Relaxed structures from a DFT study of Ru substituting for Co at the coincidence interface of B20 CoSi(001) with O-terminated α-quartz SiO2(0001)

They can include metastable forms and reference structures, such as a clean host or a free molecule. Learned potentials proposed many of the starting structures, and made any amorphous part.

A periodic cell (Co80O84RuSi116), relaxed in r2SCAN with the first 53 atoms held:
281
Lattice="8.7644 0 0 -4.3822 17.5288 0 0.4487 0.4788 22.386" pbc="T T T"
Si 4.961 2.106 0.055
Si 5.24 7.024 0.192
Co 1.742 8.999 0.379
Si 0.798 11.449 0.407
Si 0.875 2.585 0.453
Si -3.545 15.672 0.505
Si 0.904 15.664 0.513
Co 1.72 0.313 0.612
Co 6.08 4.742 0.554
Co 1.71 4.808 0.555
Si 0.775 6.864 0.585
Co 6.117 9.206 0.722
Co 1.696 13.531 0.729
Co 6.09 0.322 0.773
Co -2.66 13.545 0.801
Si -0.496 4.602 1.247
Si 8.269 0.207 1.279
Si -0.508 8.976 1.32
Si 3.877 13.313 1.329
Si 3.868 0.141 1.441
Co 3.057 2.437 1.383
Si 3.843 4.599 1.356
Co -1.408 6.84 1.446
Co 3.075 6.915 1.446
Si 3.875 9.056 1.356
Co -1.292 11.284 1.366
Si -0.504 13.457 1.439
Co 7.423 2.461 1.516
Co 2.893 11.208 1.535
Co -1.381 15.606 1.588
Co 3.031 15.618 1.562
Si 5.923 9.866 20.24
Si 1.779 1.91 20.289
Si 1.935 6.838 20.293
Si 1.665 12.05 20.29
Si -2.712 14.77 20.303
Si 1.408 17.558 20.334
Si 5.902 5.007 20.362
O 5.599 11.293 20.96
O 2.257 5.487 21.055
O 2.32 0.68 21.152
O 5.605 1.396 21.216
O 0.958 2.953 21.24
O -2.026 13.551 21.185
O 5.63 6.295 21.336
O 5.339 15.816 21.296
O 1.158 16.252 21.252
O 1.503 8 21.426
O 6.083 8.739 21.401
O 1.635 10.843 21.438
O 1.351 13.187 21.415
O 6.093 3.86 21.544
Si -2.283 12.115 22.076
Co 0.837 1.567 2.683
Co 5.193 1.592 2.733
Si 1.708 3.799 2.688
Si 6.037 3.795 2.653
Co 0.838 5.944 2.71
Co 5.185 5.955 2.684
Si 1.689 8.2 2.694
Si 6.041 8.174 2.73
Co 0.755 10.285 2.696
Co 5.197 10.338 2.792
Si -2.734 12.512 2.777
Si 1.66 12.565 2.793
Co 0.805 14.725 2.84
Co 5.153 14.71 2.781
Si -2.722 16.943 2.781
Si 1.687 16.942 2.811
Si -1.33 5.953 3.525
Si 3.068 5.978 3.541
Si -1.355 10.355 3.546
Si 3.055 1.587 3.555
Si 7.443 1.589 3.566
Co -0.405 3.726 3.594
Co 3.938 3.715 3.603
Co -0.443 8.098 3.621
Co 3.941 8.118 3.639
Si 3.043 10.355 3.586
Si -1.35 14.732 3.643
Si 3.041 14.73 3.633
Co -0.459 12.481 3.673
Co 3.913 12.479 3.686
Co -0.449 16.873 3.697
Co 3.943 16.884 3.672
Co 1.742 0.27 4.931
Co 6.136 0.264 4.943
Si 0.875 2.393 4.94
Si 5.264 2.402 4.938
Co 1.763 4.632 4.866
Co 6.132 4.629 4.856
Si 0.886 6.78 4.923
Si 5.26 6.766 4.921
Co 1.733 9.032 4.889
Co 6.104 9.023 4.902
Co -2.659 13.409 4.944
Si 0.855 11.164 4.966
Si 5.244 11.172 4.992
Co 1.731 13.4 4.97
Si -3.535 15.559 5.008
Si 0.868 15.563 5.03
Si -0.497 4.594 5.719
Si 3.894 4.58 5.74
Si -0.527 8.981 5.746
Si 3.861 0.209 5.837
Si 8.246 0.201 5.819
Co 3.026 2.419 5.822
Co 7.402 2.454 5.806
Co -1.37 6.821 5.774
Co 3.02 6.833 5.795
Si 3.869 8.979 5.771
Co -1.38 11.224 5.849
Si -0.509 13.369 5.81
Si 3.864 13.355 5.822
Co 2.968 11.225 5.854
Co -1.389 15.633 5.859
Co 2.995 15.614 5.878
Co 0.766 1.52 7.087
Co 5.211 1.517 7.061
Si 1.688 3.713 7.069
Co 0.82 5.904 7.051
Co 5.222 5.909 7.065
Si 1.696 8.126 7.145
Si 6.066 8.147 7.104
Co 0.814 10.244 7.071
Co 5.163 10.288 7.114
Co 0.822 14.69 7.137
Co 5.15 14.709 7.146
Si 6.108 3.731 7.177
Si -2.726 12.541 7.197
Si -2.719 16.919 7.217
Si 1.676 16.953 7.291
Si 1.647 12.489 7.356
Co -0.421 3.745 7.925
Co 3.985 3.729 7.913
Si -1.279 5.995 7.941
Si 3.092 5.974 7.916
Co -0.447 8.097 7.947
Si 2.996 10.295 7.935
Si -1.368 14.676 7.871
Si 7.395 1.527 7.989
Co 3.91 8.085 8.047
Si -1.242 10.426 8.034
Co 3.905 12.479 8.012
Co -0.54 12.591 8.034
Si 2.959 14.661 7.952
Si 3.16 1.588 8.053
Co 3.89 16.899 8.106
Co -0.45 16.852 8.172
Co 1.691 0.36 9.222
Co 6.193 4.734 9.215
Co 6.14 9.065 9.173
Ru 1.722 4.629 9.278
Si 5.309 6.808 9.34
Co -2.745 13.38 9.338
Co 1.77 8.933 9.391
Si 5.243 11.13 9.447
Co 1.693 15.972 9.405
Si 0.749 2.38 9.532
Si 0.824 6.853 9.482
Co 0.681 11.116 9.452
Co 5.45 0.829 9.601
Co 1.905 13.337 9.597
Si -2.667 15.695 9.731
Co 3.965 15.02 9.83
Co 7.175 2.663 9.855
Co -0.492 14.794 9.889
Si 4.078 4.669 9.951
Si -0.504 9.139 10.002
Co 2.933 11.092 9.976
Co 3.181 2.44 10.09
Si -0.517 4.74 10.234
Co -1.329 7.026 10.165
Si 4.026 9.051 10.152
Si 3.161 17.529 10.21
Co 3.034 6.723 10.284
Si -0.842 12.578 10.384
Si -0.865 17.618 10.483
Si 4.067 12.938 10.579
Si 1.689 14.759 11.268
Si 5.674 2.113 11.394
Si 1.586 10.032 11.409
Si 1.896 5.183 11.521
O 4.042 8.097 11.591
O 3.801 17.674 11.738
O 4.255 2.742 12.02
O 0.194 5.012 11.967
O 7.107 6.854 12.022
O -1.203 12.173 11.958
O 0.178 14.989 11.971
O -1.126 17.183 12.079
O 0.121 9.952 12.207
O 4.295 12.777 12.208
O 2.555 14.727 12.66
O 6.508 1.861 12.798
O 2.48 9.754 12.772
O 2.523 4.515 12.858
Si -0.722 6.031 12.983
Si -0.467 16.056 13.041
Si 7.862 0.993 13.091
Si 3.594 8.63 13.086
Si -0.57 11.166 13.056
Si 3.655 13.746 13.33
Si 3.638 3.458 13.358
O 0.338 1.93 13.566
O 0.413 6.888 13.744
O 4.825 9.3 13.843
O 0.516 12.002 13.907
O 0.631 16.796 13.944
O 7.309 5.034 14.014
O 2.978 7.429 13.971
O -1.603 10.432 14.026
O 4.792 14.672 13.959
O -1.451 15.227 14.005
O 4.77 4.255 14.146
O 2.902 2.328 14.224
O 3.14 17.521 14.311
O 2.982 12.827 14.463
Si 1.41 2.033 14.79
Si 1.619 7.082 14.793
Si 6.026 9.653 14.847
Si -2.669 14.641 14.89
Si 6.115 4.566 14.985
Si 1.773 17.076 15.047
Si 1.616 12.237 15.068
O -2.398 13.139 15.449
O 1.449 0.61 15.523
O 6.555 8.278 15.527
O 1.854 5.737 15.636
O 6.552 3.218 15.747
O 1.054 3.22 15.827
O 1.23 8.298 15.772
O 1.985 10.835 15.761
O 2.093 15.713 15.839
O 5.649 0.729 16.033
O 5.795 5.762 16.019
O 5.534 10.664 16.006
O 1.038 13.294 16.153
O -2.957 15.564 16.168
Si 5.879 12.12 16.62
Si 1.427 4.558 16.657
Si 6.094 7.211 16.663
Si 1.481 9.608 16.668
Si -3.018 17.072 16.723
Si 6.012 2.111 16.801
Si 1.474 14.668 16.903
O 4.715 7.728 17.328
O 4.518 12.628 17.32
O 0.086 10.024 17.362
O 4.701 2.695 17.531
O 0.095 4.974 17.472
O 4.353 17.225 17.528
O 2.687 4.368 17.647
O 0.162 15.327 17.554
O -1.707 17.272 17.638
O -1.691 11.97 17.713
O 7.269 7.07 17.767
O 2.612 9.309 17.77
O 7.197 1.849 17.858
O 2.609 14.344 18.009
Si 3.81 8.47 18.436
Si -0.644 10.973 18.439
Si 3.782 3.573 18.53
Si -0.539 6.007 18.541
Si 3.778 13.368 18.548
Si -0.671 16.366 18.479
Si 8.169 0.785 18.593
O 0.704 1.546 19.132
O 0.348 17.437 19.127
O 4.728 9.525 19.242
O 0.458 11.85 19.24
O 4.743 4.629 19.326
O 0.652 6.789 19.284
O 4.904 14.187 19.342
O 3.205 7.391 19.456
O -1.436 10.005 19.465
O 3.053 12.265 19.508
O -1.505 15.442 19.499
O 3.049 2.63 19.582
O 7.3 5.19 19.593
O 2.916 17.572 19.734

A periodic cell (Co80O84RuSi116, net moment 20.8 μB), relaxed in r2SCAN with the first 53 atoms held:
281
Lattice="8.7644 0 0 -4.3822 17.5288 0 0.4487 0.4788 22.386" pbc="T T T"
Si 4.961 2.106 0.055
Si 5.24 7.024 0.192
Co 1.742 8.999 0.379
Si 0.798 11.449 0.407
Si 0.875 2.585 0.453
Si -3.545 15.672 0.505
Si 0.904 15.664 0.513
Co 1.72 0.313 0.612
Co 6.08 4.742 0.554
Co 1.71 4.808 0.555
Si 0.775 6.864 0.585
Co 6.117 9.206 0.722
Co 1.696 13.531 0.729
Co 6.09 0.322 0.773
Co -2.66 13.545 0.801
Si -0.496 4.602 1.247
Si 8.269 0.207 1.279
Si -0.508 8.976 1.32
Si 3.877 13.313 1.329
Si 3.868 0.141 1.441
Co 3.057 2.437 1.383
Si 3.843 4.599 1.356
Co -1.408 6.84 1.446
Co 3.075 6.915 1.446
Si 3.875 9.056 1.356
Co -1.292 11.284 1.366
Si -0.504 13.457 1.439
Co 7.423 2.461 1.516
Co 2.893 11.208 1.535
Co -1.381 15.606 1.588
Co 3.031 15.618 1.562
Si 5.923 9.866 20.24
Si 1.779 1.91 20.289
Si 1.935 6.838 20.293
Si 1.665 12.05 20.29
Si -2.712 14.77 20.303
Si 1.408 17.558 20.334
Si 5.902 5.007 20.362
O 5.599 11.293 20.96
O 2.257 5.487 21.055
O 2.32 0.68 21.152
O 5.605 1.396 21.216
O 0.958 2.953 21.24
O -2.026 13.551 21.185
O 5.63 6.295 21.336
O 5.339 15.816 21.296
O 1.158 16.252 21.252
O 1.503 8 21.426
O 6.083 8.739 21.401
O 1.635 10.843 21.438
O 1.351 13.187 21.415
O 6.093 3.86 21.544
Si -2.283 12.115 22.076
Co 0.815 1.563 2.697
Co 5.18 1.57 2.748
Si 1.701 3.795 2.691
Si 6.032 3.767 2.681
Co 0.805 5.921 2.728
Co 5.169 5.911 2.713
Si 6.024 8.145 2.743
Si 1.685 8.169 2.703
Co 0.768 10.274 2.666
Co 5.174 10.331 2.791
Si -2.737 12.51 2.777
Si 1.656 12.557 2.797
Co 5.144 14.694 2.801
Si -2.725 16.942 2.781
Si 1.688 16.93 2.809
Co 0.788 14.71 2.854
Si -1.341 5.953 3.531
Si 3.042 5.965 3.55
Si -1.372 10.343 3.536
Si 3.037 1.587 3.559
Si 7.434 1.577 3.567
Co -0.423 3.706 3.641
Co 3.932 3.709 3.619
Co -0.439 8.101 3.629
Co 3.927 8.097 3.643
Si 3.034 10.338 3.583
Si -1.364 14.728 3.648
Si 3.035 14.733 3.636
Co -0.454 12.463 3.671
Co 3.908 12.478 3.714
Co -0.433 16.87 3.716
Co 3.939 16.879 3.687
Co 1.726 0.272 4.925
Co 6.122 0.283 4.942
Co 1.737 4.63 4.88
Co 6.126 4.62 4.853
Si 0.856 6.763 4.946
Si 5.234 6.756 4.943
Co 1.716 9.038 4.881
Co 6.085 9.008 4.899
Co -2.678 13.41 4.945
Si 0.873 2.396 4.968
Si 5.23 2.401 4.955
Si 0.826 11.148 4.975
Si 5.238 11.161 4.996
Co 1.725 13.389 4.96
Si -3.551 15.551 5.029
Si 0.847 15.554 5.066
Si 3.838 0.208 5.848
Si 8.245 0.201 5.839
Co 3.009 2.427 5.836
Co 7.359 2.461 5.803
Si -0.508 4.6 5.753
Si 3.866 4.573 5.76
Co -1.391 6.809 5.779
Co 2.991 6.814 5.807
Si 3.85 8.947 5.783
Si -0.552 8.967 5.758
Co -1.401 11.199 5.841
Si -0.524 13.348 5.816
Si 3.854 13.367 5.848
Co 2.941 11.22 5.86
Co -1.41 15.624 5.868
Co 2.973 15.62 5.889
Co 0.769 1.536 7.106
Co 5.206 1.505 7.073
Si 1.689 3.732 7.138
Co 0.83 5.892 7.09
Co 5.187 5.879 7.073
Si 6.045 8.126 7.116
Co 0.812 10.21 7.063
Co 5.127 10.272 7.111
Si 6.084 3.724 7.213
Si 1.692 8.105 7.159
Si -2.74 12.52 7.212
Co 0.787 14.686 7.192
Co 5.133 14.704 7.182
Si -2.738 16.924 7.244
Si 1.629 12.471 7.323
Si 1.666 16.937 7.327
Si 3.037 5.932 7.949
Si 7.453 5.974 7.937
Co -0.457 8.072 7.943
Si -1.395 14.63 7.867
Si 7.381 1.545 7.963
Si 3.146 1.586 8.045
Co 3.935 3.713 7.967
Co -0.423 3.775 7.954
Si 2.987 10.28 7.971
Si -1.261 10.388 8.039
Co 3.901 12.445 8.008
Co -0.552 12.516 8.002
Si 2.954 14.703 7.987
Co 3.895 8.054 8.06
Co 3.891 16.935 8.133
Co -0.495 16.843 8.175
Co 6.168 4.709 9.249
Co 6.13 9.044 9.179
Co 1.704 0.427 9.266
Co 1.714 4.614 9.297
Si 5.306 6.806 9.345
Si 0.82 6.786 9.448
Co 1.748 8.899 9.381
Co -2.706 13.399 9.359
Si 0.707 2.427 9.528
Co 0.692 11.057 9.463
Si 5.251 11.129 9.482
Co 1.716 16.086 9.537
Ru 1.783 13.367 9.639
Co 5.526 0.816 9.654
Si -2.614 15.748 9.699
Co 7.187 2.671 9.854
Si 4.04 4.712 9.937
Co -0.404 14.911 9.895
Co 4.041 15.079 9.884
Si -0.521 9.066 10.018
Co 2.969 11.044 10.031
Co -1.328 6.964 10.137
Si 7.817 0.313 10.215
Co 3.056 2.473 10.22
Si -0.493 4.722 10.202
Co 2.975 6.681 10.235
Si 4.029 9.031 10.165
Si -0.771 12.614 10.373
Si -0.8 17.544 10.517
Si 4.056 12.924 10.615
Si 5.748 2.158 11.431
Si 1.908 5.117 11.443
Si 1.583 14.793 11.437
Si 1.632 10.002 11.452
O 4.041 8.042 11.581
O 3.886 17.718 11.815
O 0.223 4.953 11.917
O -1.166 12.207 11.939
O 4.297 2.807 11.994
O 7.118 6.781 12.014
O -1.126 17.177 12.125
O 0.169 10.002 12.243
O 4.314 12.829 12.245
O 0.155 14.959 12.258
O 2.639 14.843 12.683
O 2.552 4.545 12.825
O 2.497 9.669 12.819
O 6.535 1.885 12.852
Si -0.67 5.992 12.957
Si 3.642 8.572 13.091
Si -0.541 11.218 13.058
Si 7.903 1.033 13.153
Si -0.475 16.138 13.189
Si 3.678 3.511 13.348
Si 3.686 13.806 13.361
O 0.369 1.988 13.619
O 0.487 6.864 13.672
O 4.891 9.263 13.803
O 0.527 12.068 13.916
O 7.396 5.012 14.032
O 3.052 7.379 14.005
O -1.585 10.488 14.025
O 4.839 14.71 13.989
O 0.642 16.943 14.009
O 4.824 4.304 14.118
O 2.947 2.382 14.222
O -1.452 15.397 14.224
O 3.179 17.571 14.381
O 2.981 12.897 14.485
Si 1.47 2.05 14.816
Si 1.65 7.072 14.772
Si 6.05 9.685 14.832
Si 6.162 4.595 14.979
Si -2.682 14.701 14.994
Si 1.622 12.278 15.083
Si 1.805 17.134 15.109
O 1.538 0.601 15.501
O -2.381 13.192 15.509
O 1.834 5.732 15.636
O 6.595 8.34 15.557
O 1.246 8.313 15.719
O 6.556 3.251 15.771
O 1.982 10.862 15.755
O 2.091 15.732 15.847
O 1.112 3.195 15.896
O 5.838 5.813 15.983
O 5.504 10.705 15.96
O 5.705 0.757 16.136
O 1.036 13.314 16.183
O -3.072 15.579 16.278
Si 1.487 9.613 16.64
Si 5.869 12.131 16.63
Si 1.418 4.574 16.683
Si 6.115 7.249 16.662
Si -3.051 17.12 16.742
Si 6.002 2.177 16.851
Si 1.467 14.696 16.918
O 4.723 7.738 17.322
O 4.503 12.635 17.327
O 0.094 10.014 17.355
O 4.647 2.753 17.5
O 0.061 4.979 17.458
O 0.147 15.367 17.546
O 4.287 17.375 17.457
O 2.655 4.442 17.708
O 2.618 9.305 17.74
O -1.707 11.938 17.72
O -1.758 17.292 17.691
O 7.267 7.091 17.786
O 7.144 1.977 17.971
O 2.6 14.371 18.028
Si 3.811 8.476 18.428
Si -0.638 10.958 18.437
Si 3.757 3.609 18.543
Si -0.545 6.014 18.544
Si -0.691 16.384 18.491
Si 8.133 0.862 18.603
Si 3.769 13.384 18.552
O 0.695 1.566 19.142
O 0.333 17.451 19.139
O 4.725 9.536 19.238
O 0.462 11.846 19.232
O 4.742 4.645 19.328
O 0.662 6.78 19.272
O 4.902 14.197 19.34
O 3.203 7.405 19.454
O -1.429 9.998 19.474
O 3.053 12.277 19.513
O -1.495 15.435 19.509
O 3.046 2.638 19.584
O 7.304 5.196 19.603
O 2.91 17.577 19.721

A periodic cell (Co80O84RuSi116, net moment 20.5 μB), relaxed in r2SCAN with the first 53 atoms held:
281
Lattice="8.7644 0 0 -4.3822 17.5288 0 0.4487 0.4788 22.386" pbc="T T T"
Si 4.961 2.106 0.055
Si 5.24 7.024 0.192
Co 1.742 8.999 0.379
Si 0.798 11.449 0.407
Si 0.875 2.585 0.453
Si -3.545 15.672 0.505
Si 0.904 15.664 0.513
Co 1.72 0.313 0.612
Co 6.08 4.742 0.554
Co 1.71 4.808 0.555
Si 0.775 6.864 0.585
Co 6.117 9.206 0.722
Co 1.696 13.531 0.729
Co 6.09 0.322 0.773
Co -2.66 13.545 0.801
Si -0.496 4.602 1.247
Si 8.269 0.207 1.279
Si -0.508 8.976 1.32
Si 3.877 13.313 1.329
Si 3.868 0.141 1.441
Co 3.057 2.437 1.383
Si 3.843 4.599 1.356
Co -1.408 6.84 1.446
Co 3.075 6.915 1.446
Si 3.875 9.056 1.356
Co -1.292 11.284 1.366
Si -0.504 13.457 1.439
Co 7.423 2.461 1.516
Co 2.893 11.208 1.535
Co -1.381 15.606 1.588
Co 3.031 15.618 1.562
Si 5.923 9.866 20.24
Si 1.779 1.91 20.289
Si 1.935 6.838 20.293
Si 1.665 12.05 20.29
Si -2.712 14.77 20.303
Si 1.408 17.558 20.334
Si 5.902 5.007 20.362
O 5.599 11.293 20.96
O 2.257 5.487 21.055
O 2.32 0.68 21.152
O 5.605 1.396 21.216
O 0.958 2.953 21.24
O -2.026 13.551 21.185
O 5.63 6.295 21.336
O 5.339 15.816 21.296
O 1.158 16.252 21.252
O 1.503 8 21.426
O 6.083 8.739 21.401
O 1.635 10.843 21.438
O 1.351 13.187 21.415
O 6.093 3.86 21.544
Si -2.283 12.115 22.076
Co 0.809 1.559 2.701
Si 1.701 3.798 2.691
Si 6.032 3.772 2.68
Co 0.807 5.925 2.729
Co 5.171 5.916 2.712
Si 1.687 8.174 2.704
Si 6.027 8.15 2.744
Co 0.77 10.277 2.667
Co 5.179 1.574 2.752
Co 5.175 10.335 2.791
Si -2.738 12.513 2.775
Si 1.654 12.558 2.794
Co 5.142 14.701 2.804
Si -2.728 16.943 2.785
Si 1.681 16.931 2.804
Co 0.784 14.71 2.852
Si -1.337 5.961 3.532
Si 3.044 5.97 3.549
Si -1.368 10.348 3.534
Si 3.033 1.59 3.56
Si 7.431 1.589 3.573
Co -0.421 3.712 3.64
Co 3.93 3.714 3.617
Co -0.436 8.109 3.63
Co 3.928 8.103 3.643
Si 3.033 10.342 3.583
Si -1.367 14.731 3.646
Si 3.028 14.733 3.63
Co -0.452 12.468 3.674
Co 3.903 12.482 3.711
Co -0.44 16.877 3.71
Co 3.925 16.881 3.709
Co 6.128 4.63 4.85
Co 1.71 0.281 4.931
Co 6.119 0.282 4.937
Co 1.739 4.637 4.88
Si 0.863 6.773 4.943
Si 5.24 6.766 4.94
Co 1.719 9.047 4.889
Co 6.09 9.018 4.899
Co -2.682 13.415 4.944
Si 0.865 2.403 4.975
Si 5.234 2.415 4.95
Si 0.831 11.155 4.981
Si 5.239 11.167 4.991
Co 1.727 13.402 4.965
Si -3.555 15.56 5.032
Si 0.833 15.556 5.053
Si -0.502 4.614 5.75
Si 3.824 0.21 5.844
Co 3.001 2.436 5.832
Co 7.364 2.471 5.807
Si 3.869 4.583 5.757
Co -1.381 6.826 5.777
Co 2.994 6.826 5.804
Si -0.542 8.984 5.759
Si 3.855 8.959 5.78
Co -1.393 11.212 5.844
Si -0.525 13.354 5.81
Si 3.859 13.37 5.84
Si 8.223 0.227 5.862
Co 2.939 11.236 5.867
Co -1.417 15.631 5.86
Co 2.948 15.634 5.887
Co 5.193 1.517 7.046
Co 0.767 1.545 7.126
Si 1.7 3.745 7.143
Co 0.843 5.91 7.089
Co 5.192 5.898 7.067
Si 6.051 8.135 7.111
Co 0.82 10.232 7.087
Co 5.136 10.282 7.106
Si 6.088 3.747 7.191
Si 1.698 8.121 7.162
Si -2.742 12.524 7.193
Co 0.808 14.662 7.178
Co 5.126 14.718 7.194
Si -2.759 16.938 7.249
Si 1.626 16.924 7.327
Si 1.645 12.469 7.403
Si -1.412 14.633 7.832
Co -0.408 3.814 7.947
Si -1.295 6.005 7.935
Si 3.051 5.95 7.944
Si 3.151 1.585 8.027
Si 7.41 1.613 8.02
Co 3.941 3.724 7.962
Co -0.447 8.104 7.953
Si 2.998 10.286 7.965
Si -1.262 10.396 8.02
Co 3.91 12.457 8.01
Co -0.551 12.562 8.03
Si 2.959 14.66 7.966
Co 3.902 8.072 8.055
Co -0.545 16.782 8.211
Co 3.842 16.956 8.154
Co 6.189 4.74 9.23
Co 6.131 9.051 9.176
Co 1.722 0.459 9.281
Co 1.74 4.644 9.296
Si 5.319 6.825 9.341
Co 1.746 8.931 9.383
Co -2.74 13.378 9.356
Si 0.737 2.484 9.533
Si 0.836 6.815 9.451
Co 0.662 11.122 9.518
Si 5.232 11.11 9.462
Co 1.714 15.884 9.497
Ru 5.6 0.773 9.603
Co 1.955 13.335 9.614
Si -2.6 15.742 9.628
Co -0.279 14.496 9.78
Co 4.067 15.048 9.849
Co 7.201 2.801 9.91
Si 4.069 4.734 9.934
Si -0.519 9.111 10.027
Co 2.965 11.062 10.019
Co -1.312 6.994 10.146
Co 3.114 2.509 10.194
Si -0.457 4.769 10.225
Co 2.996 6.706 10.237
Si 4.021 9.038 10.163
Si -1.058 12.333 10.404
Si 3.282 17.367 10.354
Si -0.834 17.609 10.521
Si 4.075 12.9 10.615
Si 1.937 5.141 11.447
Si 1.636 14.663 11.354
Si 5.78 2.142 11.464
Si 1.644 10.035 11.47
O 4.046 8.057 11.584
O 0.256 4.993 11.935
O 3.897 17.648 11.854
O 4.311 2.758 12.013
O 7.13 6.794 12.021
O -1.308 12.066 12.02
O 0.164 14.853 12.105
O -1.133 17.069 12.07
O 4.351 12.806 12.242
O 0.192 9.961 12.287
O 2.611 14.737 12.665
O 2.577 4.53 12.813
O 2.537 9.71 12.825
O 6.58 1.88 12.88
Si -0.659 6.012 12.971
Si 3.659 8.59 13.097
Si -0.544 11.149 13.116
Si -0.446 16.009 13.091
Si 7.923 1.001 13.176
Si 3.694 3.495 13.348
Si 3.695 13.756 13.364
O 0.404 1.943 13.613
O 0.49 6.889 13.69
O 4.928 9.261 13.796
O 0.527 12.074 13.894
O 0.675 16.811 13.919
O 7.407 5.029 14.048
O 3.058 7.404 14.014
O 4.815 14.696 14
O 4.843 4.3 14.1
O -1.423 15.258 14.121
O 2.964 2.379 14.242
O -1.504 10.406 14.151
O 3.177 17.544 14.4
O 2.998 12.84 14.487
Si 1.487 2.034 14.824
Si 1.662 7.068 14.783
Si 6.06 9.631 14.874
Si 6.174 4.568 14.978
Si -2.662 14.645 14.953
Si 1.62 12.253 15.073
Si 1.778 17.086 15.069
O 1.543 0.587 15.513
O -2.405 13.13 15.476
O 1.849 5.709 15.617
O 6.572 8.265 15.572
O 6.558 3.202 15.737
O 1.954 10.83 15.739
O 1.251 8.279 15.763
O 2.08 15.712 15.849
O 1.104 3.183 15.89
O 5.833 5.746 16.026
O 5.496 10.65 15.997
O 5.624 0.729 16.052
O 1.043 13.292 16.175
O -2.974 15.553 16.237
Si 5.865 12.094 16.629
Si 1.43 4.56 16.674
Si 6.096 7.192 16.688
Si 1.483 9.596 16.655
Si -3.012 17.082 16.737
Si 5.993 2.12 16.804
Si 1.47 14.67 16.919
O 4.705 7.699 17.332
O 4.508 12.613 17.331
O 0.094 9.995 17.373
O 4.674 2.722 17.506
O 0.08 4.973 17.461
O 4.339 17.284 17.492
O 0.154 15.331 17.563
O 2.679 4.418 17.683
O 2.63 9.317 17.747
O -1.699 11.93 17.711
O -1.721 17.281 17.679
O 7.252 7.062 17.81
O 7.161 1.872 17.884
O 2.61 14.35 18.021
Si 3.813 8.471 18.431
Si -0.635 10.955 18.442
Si 3.774 3.59 18.533
Si -0.674 16.368 18.494
Si 8.155 0.809 18.591
Si -0.538 5.995 18.553
Si 3.778 13.369 18.554
O 0.691 1.558 19.139
O 0.348 17.442 19.13
O 4.74 9.53 19.226
O 0.467 11.851 19.226
O 4.75 4.636 19.32
O 0.664 6.777 19.271
O 4.909 14.192 19.334
O 3.203 7.41 19.463
O -1.424 10.005 19.485
O 3.059 12.27 19.521
O -1.494 15.438 19.515
O 3.046 2.633 19.577
O 7.315 5.175 19.615
O 2.915 17.569 19.727
